Simulation summary

Y2Ni4CuP3 (P-4m2), neutral Cu vacancy, 40-atom cell by HSE12s -> near-Fermi-level density of states (DOS, window half-width ≈ 0.4 eV) 0.308 states/eV per atom
SnHf3S8 (P2/m, No. 10), freestanding sheet, 2-layer by PET-OMat-S+D3(BJ) (machine-learned potential) -> cleavage energy Ecl 0.39 J m⁻²
TaKO3 (Pm-3m, No. 221), gallium replacing tantalum (Ga_Ta), substituted fraction x = 1/8 by GAM -> net spin magnetisation per cell 2 μB, highest spin magnetic moment among all atomic sites 0.152 μB
Ga4N3As (Pm, No. 6), neutral gallium monovacancy (V_Ga) (site 7 of 8), relative to the pure elements, supercell of 32 atoms by r²SCAN -> defect formation enthalpy ΔHf 1.80 eV